Simulation summary

ScPd2Au7 (Cmmm) / r2SCAN meta-GGA / shear modulus 34 GPa / Young's modulus 95 GPa
Mo$_{6}$S$_{6}$Se$_{2}$Sr (R$\bar{3}$) / r2SCAN meta-GGA / density 5.63 g/cm³ / cohesive energy 4.85 eV/atom / states at Fermi level 0.339 per eV per atom
S$_{3}$TeTl$_{2}$ (Pnma) / r2SCAN+rVV10 / formation energy -0.28 eV per atom
AlNi$_{2}$Si (P6$_{3}$/mmc), compare: mixture / DFT-LDA / theoretical band gap in LDA 0.00 eV
As$_{3}$Fe$_{4}$GeLi$_{2}$ (P4mm) / r2SCAN meta-GGA / density 4.71 g/cm³ / energy above competing phases 174 meV/atom / cohesive energy 3.59 eV/atom / states at Fermi level 0.36 per eV per atom
KTl2MnCl5 (P4/mmm) / r2SCAN+rVV10 / formation energy -1.59 eV per atom
GdI$_{6}$Na$_{3}$ (C2/m) / DFT (PBE) / formation energy -1.35 eV per atom
cesium nickel hexacyanoferrate(II) (Cs$_{2}$NiFe(CN)$_{6}$) (Fm$\bar{3}$m) / r2SCAN+rVV10 / density 3.39 g/cm³ / cohesive energy 5.62 eV/atom
orthorhombic CsRbBa<sub>2</sub>Sb<sub>2</sub> (Pmn2<sub>1</sub>, No. 31) / r2SCAN+rVV10 / density 4.44 g/cm³ / cohesive energy 2.95 eV/atom
LaFe3CoB4 (Pc) / r2SCAN meta-GGA / formation energy -0.28 eV per atom
Cl$_{6}$CuTh (C2) / r2SCAN meta-GGA / formation energy -1.78 eV per atom
BaCoS$_{2}$ (I$\bar{4}$2d) / r2SCAN meta-GGA / density 4.55 g/cm³ / energy above competing phases 84 meV/atom / cohesive energy 4.55 eV/atom
Cs2NaUCl6 (Fm-3m) / r2SCAN+rVV10 / bulk modulus 23 GPa
CeGeNi$_{2}$P (I4mm) / DFT (PBEsol) / PBEsol gap of the bands other than f, at the valence in the Hubbard-I limit 0.0 eV
beryllium carbonate (BeCO$_{3}$) (R3) / HSE06 hybrid DFT / volume 13.0 Å³ per atom
Bi$_{3}$LaO$_{4}$Te$_{2}$ (Cmcm) / r2SCAN+D4 / volume 20.6 Å³ per atom